First-principles data

- pristine Mo(110) compared to a-SiO2 with a surface OH density of 4.1 per nm², initial uptake of methoxo(methyl)bis(methylcyclopentadienyl)hafnium with no inhibitor, at 10 Pa precursor: transition-state theory on r²SCAN+rVV10 (no better than guessing on published processes) (remark: this method missed its lab check on sticking probabilities; first steps on ideal surfaces, not a film's selectivity; one patch of a glass that a learned potential made; the reference surface relaxed to a lower form; the slab has a lower form; this approach missed its lab check on selectivity; uptake on Mo(110) may be too high) log10 of the uptake rate ratio of Mo(110) to SiO2 at 150 °C 0.1, log10 of the uptake rate ratio of Mo(110) to SiO2 at 250 °C 0.8, log10 of the uptake rate ratio of Mo(110) to SiO2 at 350 °C 1.8